{"formula": "Si2N2O", "sg": "Cmc21", "case": "Sb on Si's site, net spin 0 μB at charge +1 and 1 μB at charge 0", "xc": "DD-r2SCAN", "remark": "such barriers missed their lab check, and real ones can be far lower", "classical hole capture barrier at charge 0 from the configuration coordinate diagram [eV]": 1.09, "Marcus barrier for hole capture in charge state 0 [eV]": 0.59}
{"formula": "theta-Al₂O₃", "case": "vacant O site (VO), 3-fold Al-coordinated O site, mean distance 1.83 Å, total magnetic moment 1 μB for q = +1 and 0 μB for q = 0, metastable configuration for q = 0", "xc": "HSE06 hybrid DFT", "remark": "one charge is never the lowest (negative U); such barriers missed their lab check, and real ones can be far lower", "classical electron trapping barrier from configuration-coordinate potential energy curves, defect charge +1 before capture [eV]": 0.58, "ΔEb for e⁻ capture (Marcus), initial charge state +1 [eV]": 0.43, "classical hole capture barrier at charge 0 from the configuration coordinate diagram [eV]": 0.48, "Marcus barrier for hole capture in charge state 0 [eV]": 0.47}
{"formula": "4H-SiC", "case": "substitutional Cl impurity at the C site complexed with a substitutional vanadium impurity at the Si site, on the quasi-cubic site of C and the quasi-cubic site of Si, net spin 3 μB at charge +1 and 2 μB at charge 0", "xc": "r2SCAN meta-GGA", "remark": "the spin is unsure; from an extrapolated curve; such barriers missed their lab check, and real ones can be far lower", "classical hole capture barrier at charge 0 from the configuration coordinate diagram [eV]": 1.66}
{"formula": "wurtzite GaN", "sg": "P6₃mc, No. 186", "case": "Mn-H pair (Mn_Ga–Hᵢ), total magnetization (μB): 4 for q = +1, 5 for q = 0", "xc": "HISS", "remark": "such barriers missed their lab check, and real ones can be far lower", "classical electron trapping barrier from configuration-coordinate potential energy curves, defect charge +1 before capture [eV]": 1.31, "ΔEb for e⁻ capture (Marcus), initial charge state +1 [eV]": 1.39, "Marcus barrier for hole capture in charge state 0 [eV]": 0.04}
{"formula": "beta-Ga2O3", "sg": "C2/m", "case": "C on O's site next to interstitial H, on the O site with 3 Ga neighbours at a mean 1.91 Å, net spin 1 μB at charge +2 and 0 μB at charge +1, in a metastable form at charge +1", "xc": "HISS", "remark": "it has rearranged away from the named sites; one charge is never the lowest (negative U); such barriers missed their lab check, and real ones can be far lower", "classical electron trapping barrier from configuration-coordinate potential energy curves, defect charge +2 before capture [eV]": 0.06, "ΔEb for e⁻ capture (Marcus), initial charge state +2 [eV]": 0.08}
{"formula": "wurtzite AlN", "case": "substitutional Sr impurity at the Al site (SrAl), total magnetic moment 3 μB for q = +2 and 2 μB for q = +1, metastable configuration at q = +1", "xc": "r2SCAN meta-GGA", "remark": "the spin is unsure; one charge would lose its carrier to a band; such barriers missed their lab check, and real ones can be far lower", "classical hole capture barrier at charge +1 from the configuration coordinate diagram [eV]": 0.23, "Marcus barrier for hole capture in charge state +1 [eV]": 0.22}
{"formula": "monoclinic ZrO₂", "sg": "P2₁/c, No. 14", "case": "C interstitial defect (Cᵢ), total magnetic moment 1 μB for q = +3 and 0 μB for q = +2, metastable configuration at q = +2", "xc": "DD-r2SCAN", "remark": "one charge is never the lowest (negative U); such barriers missed their lab check, and real ones can be far lower", "classical electron trapping barrier from configuration-coordinate potential energy curves, defect charge +3 before capture [eV]": 0.35, "ΔEb for e⁻ capture (Marcus), initial charge state +3 [eV]": 0.18}
{"formula": "bixbyite Y₂O₃", "case": "substitutional Cl impurity at the O site (ClO), total magnetization (μB): 1 for q = 0, 2 for q = -1", "xc": "HISS", "remark": "such barriers missed their lab check, and real ones can be far lower", "classical electron trapping barrier from configuration-coordinate potential energy curves, defect charge 0 before capture [eV]": 0.12}
{"formula": "HfO₂", "sg": "Pca2₁, No. 29", "case": "substitutional Sr impurity at the Hf site (SrHf), total magnetization (μB): 1 for q = -1, 0 for q = -2", "xc": "r2SCAN meta-GGA", "remark": "one charge is never the lowest (negative U); from an extrapolated curve; such barriers missed their lab check, and real ones can be far lower", "classical hole capture barrier at charge -2 from the configuration coordinate diagram [eV]": 0.07, "Marcus barrier for hole capture in charge state -2 [eV]": 0.11}
{"formula": "alpha-quartz SiO2", "sg": "P3221", "case": "C on Si's site next to a vacancy of O, net spin 0 μB at charge +2 and 1 μB at charge +1, in a metastable form at charge +1", "xc": "HSE06 hybrid DFT", "remark": "one charge is never the lowest (negative U); an unsure charge correction; such barriers missed their lab check, and real ones can be far lower", "classical hole capture barrier at charge +1 from the configuration coordinate diagram [eV]": 0.40, "Marcus barrier for hole capture in charge state +1 [eV]": 0.47}
{"formula": "tetragonal rutile SnO₂", "case": "substitutional Cr impurity at the Sn site (CrSn), total magnetization (μB): 2 for q = +2, 1 for q = +1", "xc": "DD-r2SCAN", "remark": "the spin is unsure; from an extrapolated curve; such barriers missed their lab check, and real ones can be far lower", "classical electron trapping barrier from configuration-coordinate potential energy curves, defect charge +2 before capture [eV]": 0.66}
{"formula": "periclase (MgO)", "case": "vacant O site (VO), total magnetization (μB): 0 for q = +2, 1 for q = +1", "xc": "HSE06 hybrid DFT", "remark": "such barriers missed their lab check, and real ones can be far lower", "classical electron trapping barrier from configuration-coordinate potential energy curves, defect charge +2 before capture [eV]": 1.55, "ΔEb for e⁻ capture (Marcus), initial charge state +2 [eV]": 1.52, "classical hole capture barrier at charge +1 from the configuration coordinate diagram [eV]": 0.41, "Marcus barrier for hole capture in charge state +1 [eV]": 0.36}
{"formula": "β-Si3N4", "sg": "P63/m", "case": "interstitial Ta, net spin 2 μB at charge +3 and 3 μB at charge +2", "xc": "r2SCAN meta-GGA", "remark": "such barriers missed their lab check, and real ones can be far lower", "classical hole capture barrier at charge +2 from the configuration coordinate diagram [eV]": 0.08, "Marcus barrier for hole capture in charge state +2 [eV]": 0.08}
{"formula": "diamond cubic Si", "sg": "Fd3̄m, No. 227", "case": "Ge-C pair (Ge_Si–Cᵢ), total magnetization (μB): 1 for q = +1, 0 for q = 0", "xc": "HSE06 hybrid DFT", "remark": "such barriers missed their lab check, and real ones can be far lower", "classical electron trapping barrier from configuration-coordinate potential energy curves, defect charge +1 before capture [eV]": 1.25, "ΔEb for e⁻ capture (Marcus), initial charge state +1 [eV]": 1.20, "classical hole capture barrier at charge 0 from the configuration coordinate diagram [eV]": 0.14, "Marcus barrier for hole capture in charge state 0 [eV]": 0.11}
{"formula": "diamond (C)", "case": "C self-interstitial (Cᵢ), total magnetic moment 1 μB for q = -1 and 0 μB for q = -2, metastable configuration at q = -2", "xc": "HSE06 hybrid DFT", "remark": "one charge would lose its carrier to a band; from an extrapolated curve; such barriers missed their lab check, and real ones can be far lower", "classical electron trapping barrier from configuration-coordinate potential energy curves, defect charge -1 before capture [eV]": 0.12}
{"formula": "anatase TiO2", "sg": "I41/amd", "case": "Fe on Ti's site, net spin 3 μB at charge +1 and 4 μB at charge 0", "xc": "DD-r2SCAN", "remark": "the same atoms are lower as another defect; from an extrapolated curve; such barriers missed their lab check, and real ones can be far lower", "classical electron trapping barrier from configuration-coordinate potential energy curves, defect charge +1 before capture [eV]": 0.63}
{"formula": "zircon (ZrSiO₄)", "case": "substitutional N impurity at the O site (NO), total magnetization (μB): 1 for q = +4, 2 for q = +3", "xc": "HISS", "remark": "it has rearranged away from the named sites; the same atoms are lower as another defect; one charge is never the lowest (negative U); one vibration describes it poorly; the carrier changes its orbital on the way; such barriers missed their lab check, and real ones can be far lower", "classical hole capture barrier at charge +3 from the configuration coordinate diagram [eV]": 0.60}
{"formula": "hexagonal La2O3", "sg": "P-3m1", "case": "vanadium (V, which isn't a vacancy) on La's site, net spin 2 μB at charge 0 and 3 μB at charge -1", "xc": "HSE06 hybrid DFT", "remark": "one vibration describes it poorly; from an extrapolated curve; such barriers missed their lab check, and real ones can be far lower", "classical electron trapping barrier from configuration-coordinate potential energy curves, defect charge 0 before capture [eV]": 0.09, "ΔEb for e⁻ capture (Marcus), initial charge state 0 [eV]": 0.10}
{"formula": "bixbyite In2O3", "sg": "Ia-3", "case": "Rh on In's site, on the In site with 6 O neighbours at a mean 2.18 Å, net spin 1 μB at charge +1 and 0 μB at charge 0", "xc": "r2SCAN meta-GGA", "remark": "the host also self-traps holes; such barriers missed their lab check, and real ones can be far lower", "classical hole capture barrier at charge 0 from the configuration coordinate diagram [eV]": 0.10, "Marcus barrier for hole capture in charge state 0 [eV]": 0.06}
{"formula": "zinc-blende GaAs", "case": "substitutional Zr impurity at the Ga site (ZrGa), total magnetization (μB): 0 for q = +1, 1 for q = 0", "xc": "DD-r2SCAN", "remark": "such barriers missed their lab check, and real ones can be far lower", "classical electron trapping barrier from configuration-coordinate potential energy curves, defect charge +1 before capture [eV]": 0.15, "ΔEb for e⁻ capture (Marcus), initial charge state +1 [eV]": 0.14}
{"formula": "c-BN", "case": "substitutional C impurity at the N site (CN), total magnetization (μB): 1 for q = 0, 0 for q = -1", "xc": "r2SCAN meta-GGA", "remark": "from an extrapolated curve; such barriers missed their lab check, and real ones can be far lower", "classical hole capture barrier at charge -1 from the configuration coordinate diagram [eV]": 0.01, "Marcus barrier for hole capture in charge state -1 [eV]": 0.00}
{"formula": "InGaZnO₄", "sg": "P2/m, No. 10", "case": "N-H pair (N_O–Hᵢ), ordered cation arrangement, at the O site with 2 Ga and 2 Zn nearest neighbours, mean distance 2.03 Å, net magnetization 1 μB in charge state +1 and 0 μB in charge state 0, metastable structure in charge state 0", "xc": "DD-r2SCAN", "remark": "one charge is never the lowest (negative U); the pair isn't bound at some charges; such barriers missed their lab check, and real ones can be far lower", "classical electron trapping barrier from configuration-coordinate potential energy curves, defect charge +1 before capture [eV]": 0.09, "ΔEb for e⁻ capture (Marcus), initial charge state +1 [eV]": 0.08, "classical hole capture barrier at charge 0 from the configuration coordinate diagram [eV]": 0.36, "Marcus barrier for hole capture in charge state 0 [eV]": 0.12}